DFT results

crystal; symmetry; theory; result
BiScTe3; R3m; r²SCAN+rVV10; lattice thermal conductivity along the most conductive direction at 300 K (BTE, r2SCAN) 3.03 W/m·K
wurtzite-derived orthorhombic ZnSnN2; Pna21; Meep, on r²SCAN with the gap of HSE06; "wire-grid extinction ratio (ER) at λ = 193 nm 35.3 dB; WGP transmission T (λ = 193 nm) 27 %"